Simulation summary

[r2SCAN meta-GGA] monoclinic K₂CdBr₂Cl₂ [C2/m, monoclinic]: cell volume per atom = 30.6 A^3/atom